DFT results

1. BaInSe₂ in P2₁/c: r2SCAN+rVV10 partial DOS of Ba 5d states at EF per eV and Ba atom 0.032, partial DOS of In 5s states at EF per eV and In atom 0.18, partial DOS of In 5p states at EF per eV and In atom 0.068, partial DOS of Se 4p states at EF per eV and Se atom 0.083
2. LiPN₂ in I-42d: r2SCAN Eg (r2SCAN, no SOC) 4.35 eV
3. Ti₃ZnC₂ MAX phase: r2SCAN C_abs/V of a small sphere in water (400–700 nm) 13 μm²/μm³, C_abs/V of a small sphere in water (700–1350 nm) 7.7 μm²/μm³
4. La₂ScAl₂ in P4/mbm: r2SCAN number of electrons in occupied 5d states per La atom 2.3, centroid of the occupied La 5d PDOS (EF = 0) -1.15 eV, number of electrons in occupied 4f states per La atom 0.1, centroid of the occupied La 4f PDOS (EF = 0) -0.67 eV, number of electrons in occupied 3d states per Sc atom 1.5, centroid of the occupied Sc 3d PDOS (EF = 0) -0.72 eV
5. CsNaNpI₆ in P-31c: r2SCAN+U magnitude of the spin contribution to the neptunium magnetic moment in the presence of SOC 3.02 μ_B
6. YPdPt₄ in F-43m: r2SCAN ε′(633 nm) 0.13, imaginary part of the dielectric function at 633 nm 29
7. V₆Mo₅Sn in Immm: r2SCAN mean atoms-in-molecules (AIM) basin volume for V 11.0 Å^3, mean atoms-in-molecules (AIM) basin volume for Mo 18.1 Å^3, mean atoms-in-molecules (AIM) basin volume for Sn 20.2 Å^3
8. Ca₂CdTeO₆ in P2₁/c: r2SCAN pressure coefficient of the band gap dE_g/dP 46.3 meV/GPa, calculated volumetric deformation potential of the energy gap -6.15 eV, calculated V(∂Eg^dir/∂V) -6.10 eV, K 133 GPa